| crystal | symmetry | case | functional | N-site substitutional solution enthalpy of Be [eV] | E$_{sol}$(Be_N) at the solubility limit [eV] | Be_N defect relaxation volume ΔV$_{rel}$ [Å^3] |
|---|---|---|---|---|---|---|
| Ti7TaN8 | Fm-3m | dilute Be solute | r²SCAN | 2.49 | 2.97 | 4.9 |